Computed values

Zr2ZnIn (space group Pmmm), (110) surface, 7.4 Å film / vdW-DF2 / density of states within about 0.2 eV of the Fermi level 1.302 states/eV per atom
Zr3Ni4Si2 (space group P-62m), (10-10) surface, 10.9 Å film / DFT-PBEsol / surface energy 2.39 J/m2
IrGe₄ (space group P3₁21), Cd-for-Ge substitution (site 2 of 3), 1/24 substitution / DFT-HSE06 / substitution energy 0.98 eV
CrMo₄W₄ (space group Fmmm), (010) facet, slab thickness = 4.7 Å / PBEsol+DMFT / largest lasting moment of a d shell in the paramagnet 0.133 μB / largest instantaneous moment of a d shell 1.798 μB / mass enhancement of the quasiparticles 1.091
Rb₃As₂ (space group C2/c), (110) facet, slab thickness = 6.3 Å / DFT-r2SCAN / density of states within about 0.2 eV of the Fermi level 0.601 states/eV per atom
hcp Al (space group P63/mmc), Hg substituting for Al, 1 in 48 / AM05 (remark: doubtful: it includes the strain energy of another functional's geometry) / substitution energy 0.58 eV
NiCuZnAl (space group P4mm), (110) surface, 6.1 Å film / DFT-PBEsol / work function 4.77 eV
GaIn₅TeSe₅ (space group Cm) / TASK / hole mass (harmonic mean over directions) 0.375 m_e
YbCoIn5 (space group P4/mmm), neutral In-on-Yb antisite, 28-atom cell / DFT-r2SCAN (remark: doubtful: the average over energy may be far from the value at the Fermi level itself, and can even change the other way) / density of states within about 0.4 eV of the Fermi level 1.066 states/eV per atom
HgZrS₂ (space group C2/c) / MACE-MPA-0 (machine-learned potential) (remark: doubtful) / bulk modulus 28 GPa
face-centered cubic Ru, (110) facet, slab thickness = 12.0 Å / AM05 / work function 4.05 eV; vs expt.: Ru (hcp, P63/mmc): work function = 4.71 eV (298 K)
Cu₈Co (space group I4/mmm) / MACE-MPA-0 (machine-learned potential) / volume 11.9 Å³/atom
SnAlAgSe₄ (space group Imma), Sb-for-Se substitution (next to 1 Ag, 2 Al and 1 Sn), 1/16 substitution / DFT-HSE06 / theoretical gap between filled and empty levels 0.000 eV
Pd₃ZnPu₂ (space group R-3m) / DFT-HSE06 / theoretical band gap 0.00 eV
FeCd₄OSe₄ (space group I-4), (100) facet, slab thickness = 4.5 Å / DFT-r2SCAN / net magnetic moment 0.40 μB/atom
BiCd₂SbO₆ (space group R3) / DFT-r2SCAN / elastic constant C33 142.5 GPa / elastic constant C44 37.12 GPa / energy of mixing from CdBiO3 and CdSbO3 in the R3 structure -145.1 meV/atom / Poisson's ratio (Hill average) 0.346 / longitudinal speed of sound in a polycrystal 4.803 km/s / transverse speed of sound in a polycrystal 2.332 km/s